DFT results

Q: What does r²SCAN on r²SCAN+rVV10 geometries give for reacted RuO4 (split into ORu (on Ti) and 3 × O (on Ti)) on clean Ti(0001) (adsorbed at a surface density of 0.84 × 10¹⁴ per cm²) (remark: other products may be lower)?
A: The work function with the adsorbate is 4.19 eV.

Task: estimate the r²SCAN on r²SCAN+rVV10 geometries result for reacted NF3 (split into N (on Ta) and 3 × F (on Ta)) on clean Ta(110) (adsorbed at a surface density of 0.81 × 10¹⁴ per cm²) (remark: other products may be lower).
Answer: work function with the adsorbate 4.62 eV

Task: estimate the r²SCAN on r²SCAN+rVV10 geometries result for intact adsorbed HNEtMe on clean Ir(111) (adsorbed at a surface density of 0.98 × 10¹⁴ per cm²).
Answer: work function with the adsorbate 4.22 eV

Q: What does r²SCAN on r²SCAN+rVV10 geometries give for the adsorbed product of the step WF6 → WF5* + F* on bare Co(0001) (coverage 1.19 per nm²) (remark: the product may have lower forms)?
A: The work function with the adsorbate is 5.59 eV.

Q: What does r²SCAN on r²SCAN+rVV10 geometries give for intact adsorbed Si(OEt)4 on clean Al(111) (adsorbed at a surface density of 0.91 × 10¹⁴ per cm²)?
A: The work function with the adsorbate is 3.02 eV.

Q: What does r²SCAN on r²SCAN+rVV10 geometries give for intact adsorbed tBuNHNH2 on clean Cu(111) (adsorbed at a surface density of 1.14 × 10¹⁴ per cm²)?
A: The work function with the adsorbate is 3.05 eV.

Q: What does r²SCAN on r²SCAN+rVV10 geometries give for the adsorbed product of the step SiH(NMe2)3 → SiH(NMe2)2* + NMe2* on pristine TiN(100) (adsorbed at a surface density of 0.86 × 10¹⁴ per cm²) (remark: the program warned about the relaxation's electronic state; the product may have lower forms)?
A: The work function with the adsorbate is 2.94 eV.

Q: What does r²SCAN on r²SCAN+rVV10 geometries give for intact adsorbed AlEt3 on TaN(100) (cubic, clean, distorted) (adsorbed at a surface density of 0.65 × 10¹⁴ per cm²) (remark: the thin slab distorts; the surface is metastable, as it has a lower form)?
A: The work function with the adsorbate is 3.10 eV.

Q: What does r²SCAN on r²SCAN+rVV10 geometries give for reacted WCl5 (split into Cl4W (on Ni and Si) and Cl (on Si)) on bare NiSi(010), in the setting Pnma, whose b is the shortest axis (coverage 0.89 per nm²) (remark: the thin slab distorts; the surface is metastable, as it has a lower form; other products may be lower)?
A: The work function with the adsorbate is 5.17 eV.

Task: estimate the r²SCAN on r²SCAN+rVV10 geometries result for reacted Cl2 (split into 2 × Cl (on Pd)) on clean Pd(111) (adsorbed at a surface density of 0.95 × 10¹⁴ per cm²) (remark: other products may be lower).
Answer: work function with the adsorbate 5.41 eV

Task: estimate the r²SCAN on r²SCAN+rVV10 geometries result for reacted WOCl4 (split into Cl3OW (on Mo) and Cl (on Mo)) on clean Mo(110) (adsorbed at a surface density of 0.89 × 10¹⁴ per cm²) (remark: other products may be lower).
Answer: work function with the adsorbate 4.73 eV

Task: estimate the r²SCAN on r²SCAN+rVV10 geometries result for the adsorbed product of the step TaCl5 → TaCl4* + Cl* on clean Pt(111) (adsorbed at a surface density of 0.94 × 10¹⁴ per cm²) (remark: the program warned about the relaxation's electronic state; the product may have lower forms).
Answer: work function with the adsorbate 5.76 eV

Q: What does r²SCAN on r²SCAN+rVV10 geometries give for reacted Si(nPr)(OMe)3 (split into C5H13O2Si (on W) and CH3O (on W)) on clean W(110) (adsorbed at a surface density of 0.67 × 10¹⁴ per cm²) (remark: other products may be lower)?
A: The work function with the adsorbate is 3.89 eV.